DFT results

[r2SCAN] Al2(HPO3)3 (P63/m, #176): rms displacement at 298 K (O, c) = 0.087 Å, rms displacement at 298 K (O, perpendicular to c) = 0.109 Å